{"compound": "GeAs4Te7", "space_group": "P-3m1", "method": "DFT-HSE06", "theoretical least direct gap [eV]": 0.35}
{"compound": "Li5NS", "space_group": "P4/mmm, No. 123", "method": "DFT-HSE06", "theoretical band gap [eV]": 2.49}
{"compound": "Co2Si2U", "space_group": "I4/mmm, No. 139", "method": "DFT-r2SCAN", "bulk modulus [GPa]": 154}
{"compound": "Nb2OsIrSn2", "space_group": "R3m", "system": "(01-12) surface", "method": "DFT-r2SCAN", "surface energy [J/m²]": 1.81}